Simulation summary

[DFT-r2SCAN] L21 TiCu2Al: reflectance at 589 nm = 42.13 %, refractive index at 589 nm = 2.588, extinction coefficient at 589 nm = 2.240, refractive index at 193 nm = 1.423, extinction coefficient at 193 nm = 2.757
[DFT-r2SCAN] Be3 Cu1 Se2 Te2 (C2, No. 5): reflectance at 589 nm = 13.70 %, refractive index at 589 nm = 2.101, extinction coefficient at 589 nm = 0.350, refractive index at 193 nm = 2.592, extinction coefficient at 193 nm = 2.332
[TASK] cubic diamond (C), substitutional selenium dopant (SeC), 1 in every 54 substituted (remark: doubtful: the moment doesn't fit the electron count, so bands are partly filled on this k-mesh): reflectance at 589 nm = 7.421 %, refractive index at 589 nm = 0.955, extinction coefficient at 589 nm = 0.551, refractive index at 193 nm = 2.809, extinction coefficient at 193 nm = 0.374
[rev-vdW-DF2] AlIn3N3As (Pm): reflectance at 589 nm = 27.10 %, refractive index at 589 nm = 3.118, extinction coefficient at 589 nm = 0.386, refractive index at 193 nm = 1.841, extinction coefficient at 193 nm = 1.752
[r2SCAN-L] Pt2CoAl3 (P4/mmm): reflectance at 589 nm = 46.94 %, refractive index at 589 nm = 2.943, extinction coefficient at 589 nm = 2.576, refractive index at 193 nm = 2.129, extinction coefficient at 193 nm = 2.149
[DFT-PBEsol] Cu1 Fe2 Ti3 (P4/mmm, No. 123): reflectance at 589 nm = 55.11 %, extinction coefficient at 589 nm = 3.265, refractive index at 193 nm = 0.782
[DFT (LDA)] Ag2 Cd1 S2 Se1 Sn1 Te1 (Cm, No. 8): reflectance at 589 nm = 26.88 %, refractive index at 589 nm = 2.875, extinction coefficient at 589 nm = 0.844, refractive index at 193 nm = 1.884, extinction coefficient at 193 nm = 2.066
[DFT-PBEsol] Hf3Zr3CoAl2 (P-62m): reflectance at 589 nm = 57.59 %, refractive index at 589 nm = 3.097, extinction coefficient at 589 nm = 3.526, refractive index at 193 nm = 1.294, extinction coefficient at 193 nm = 2.092
[DFT-r2SCAN] O2 Si1 (Ibam, No. 72), cadmium-on-silicon substitution (CdSi) (site 2 of 2), 16.7% Cd-doped: reflectance at 589 nm = 7.517 %, refractive index at 589 nm = 1.595, extinction coefficient at 589 nm = 0.406, refractive index at 193 nm = 1.613, extinction coefficient at 193 nm = 0.209
[mBEEF] Al6 Fe1 (Cmcm, No. 63): reflectance at 589 nm = 60.16 %, refractive index at 589 nm = 4.603, extinction coefficient at 589 nm = 3.851, refractive index at 193 nm = 0.535, extinction coefficient at 193 nm = 2.630
[optPBE-vdW] lithium niobate-type MgTiO3, tungsten-on-titanium substitution (WTi), 1 in every 8 substituted: reflectance at 589 nm = 15.60 %, refractive index at 589 nm = 2.305, extinction coefficient at 589 nm = 0.001, refractive index at 193 nm = 2.247, extinction coefficient at 193 nm = 1.199
[DFT-PBEsol] Ce1 Ga1 O3 (R-3c, No. 167): reflectance at 589 nm = 15.92 %, refractive index at 589 nm = 2.328, extinction coefficient at 589 nm = 0.025, refractive index at 193 nm = 2.677, extinction coefficient at 193 nm = 0.728
[DFT (LDA)] As6 Mg4 Nb1 Sb1 (Cm, No. 8): reflectance at 589 nm = 37.42 %, refractive index at 589 nm = 3.495, extinction coefficient at 589 nm = 1.461, refractive index at 193 nm = 1.299, extinction coefficient at 193 nm = 2.105
[DFT-PBEsol] C2 Cr1 N2 Ni5 (Cm, No. 8): reflectance at 589 nm = 56.80 %, refractive index at 589 nm = 2.929, extinction coefficient at 589 nm = 3.418, refractive index at 193 nm = 1.801, extinction coefficient at 193 nm = 1.905
[DFT-PBEsol] Al1 Co1 Ir2 Y2 (C2/m, No. 12): reflectance at 589 nm = 59.23 %, refractive index at 589 nm = 3.147, extinction coefficient at 589 nm = 3.699, refractive index at 193 nm = 1.390, extinction coefficient at 193 nm = 1.765
[BEEF-vdW] ordered Ag2Te0.5S2.5 (I4/m, No. 87): reflectance at 589 nm = 36.33 %, refractive index at 589 nm = 3.118, extinction coefficient at 589 nm = 1.622, refractive index at 193 nm = 1.247, extinction coefficient at 193 nm = 1.600
[DFT-PBEsol] Cu1 In1 Ni2 (Cmcm, No. 63): reflectance at 589 nm = 56.70 %, refractive index at 589 nm = 2.335, extinction coefficient at 589 nm = 3.232, refractive index at 193 nm = 1.343, extinction coefficient at 193 nm = 2.012
[optB88-vdW] stannite Cu2HgGeS4: reflectance at 589 nm = 28.57 %, refractive index at 589 nm = 2.825, extinction coefficient at 589 nm = 1.091, refractive index at 193 nm = 2.175, extinction coefficient at 193 nm = 1.736
[DFT-PBEsol] TiCoSi (P-62m): reflectance at 589 nm = 56.92 %, refractive index at 589 nm = 3.574, refractive index at 193 nm = 1.933, extinction coefficient at 193 nm = 2.046
[DFT-PBEsol] Ge1 O4 V1 (I41md, No. 109) (remark: doubtful: two programs disagree under PBEsol): reflectance at 589 nm = 27.60 %, refractive index at 589 nm = 3.175, extinction coefficient at 193 nm = 1.472
[DFT-r2SCAN] Co1 Ir1 Mn2 Ni5 (Cm, No. 8): reflectance at 589 nm = 63.38 %, refractive index at 589 nm = 3.035, refractive index at 193 nm = 1.071, extinction coefficient at 193 nm = 1.982
[DFT-r2SCAN] Ga1 Mn1 Ni1 V1 (F-43m, No. 216): reflectance at 589 nm = 53.12 %, refractive index at 193 nm = 1.474, extinction coefficient at 193 nm = 1.923
[DFT-r2SCAN] rock-salt ZrN: reflectance at 589 nm = 94.56 %, refractive index at 589 nm = 0.169, extinction coefficient at 589 nm = 3.322, refractive index at 193 nm = 2.592, extinction coefficient at 193 nm = 1.432
[DFT-PBEsol] Cu1 F3 Fr1 (I4/mcm, No. 140), gold-on-copper substitution (AuCu), 1 in every 6 substituted: reflectance at 589 nm = 1.086 %, refractive index at 589 nm = 1.103, extinction coefficient at 589 nm = 0.195, refractive index at 193 nm = 1.759, extinction coefficient at 193 nm = 0.230